* model Ru native oxide: disordered RuO2 overlayer on Ru(0001), 3.8 OH per nm², reaction O-H* + Ru(EtCp)2 → O-Ru(EtCp)* + EtCpH (Ru(EtCp)2 = bis(ethylcyclopentadienyl)ruthenium) at a full inhibitor layer of pyridine (bound by pyridine → pyridine*; 1.9 per nm²), less one molecule per cell,, surface cell area 1.57 nm²: r²SCAN+rVV10 (remark: one patch of a glass that a learned potential made) Bader net atomic charge of the reacting H at the saddle point 0.39 e, Bader net atomic charge of the reacting Ru at the saddle point 0.90 e, Bader net atomic charge of the reacting C at the saddle point -0.16 e
* hydroxylated rutile SnO2(110) (4.7 terminal and 4.7 bridging OH per nm²), reaction O-H* + MoOCl4 → O-MoCl4(OH)*, surface cell area 1.29 nm²: r²SCAN+rVV10 (remark: other bonds change too; sensitive to the slab's thickness; the saddle may be that of another motion) Bader net atomic charge of the reacting H at the saddle point 0.64 e, Bader net atomic charge of the reacting Mo at the saddle point 2.57 e
* W (110), bare, reaction [C6H5N]H* + Hf(NMe2)4 → [C6H5N]Hf(NMe2)3* + HNMe2 (Hf(NMe2)4 = tetrakis(dimethylamido)hafnium) at a full inhibitor layer of aniline (bound by aniline → C6H6N* + ½ H2; 2.7 per nm²), surface cell area 1.48 nm²: r²SCAN+rVV10 Bader net atomic charge of the reacting H at the saddle point 0.45 e, Bader net atomic charge of the reacting Hf at the saddle point 2.46 e
* amorphous HfO2 surface with an OH density of 6.7 nm⁻², reaction C8H11O3Si* + H* → C8H12O3Si at a full inhibitor layer of trimethoxy(phenyl)silane (bound by SiPh(OMe)3 + H* → SiC8H11O2* + CH4O; 2.5 per nm²), surface cell area 1.19 nm²: r²SCAN+rVV10 (remark: an unconfirmed saddle; one patch of a glass that a learned potential made) Bader net atomic charge of the reacting H at the saddle point 0.63 e
* a-Al2O3 (F coverage: 7.2 nm⁻²), reaction [C6H6N]H* + Hf(NMe2)4 → [C6H6N]Hf(NMe2)3* + HNMe2 (Hf(NMe2)4 = tetrakis(dimethylamido)hafnium) at a full inhibitor layer of aniline (bound by aniline → aniline*; 0.9 per nm²), surface cell area 1.11 nm²: r²SCAN+rVV10 (remark: an unconfirmed saddle; one patch of a glass that a learned potential made; the slab has a lower form) Bader net atomic charge of the reacting H at the saddle point 0.49 e, Bader net atomic charge of the reacting Hf at the saddle point 2.46 e
* TiN(111) with a full monolayer of O at the next-layer N lattice sites and 1/3 ML H bonded to O, reaction O-H* + Hf(MeCp)2Me2 → O-Hf(MeCp)Me2* + MeCpH (Hf(MeCp)2Me2 = dimethylbis(methylcyclopentadienyl)hafnium), surface cell area 1.62 nm²: r²SCAN+rVV10 (remark: an unconfirmed saddle) Bader net atomic charge of the reacting H at the saddle point 0.10 e, Bader net atomic charge of the reacting Hf at the saddle point 2.24 e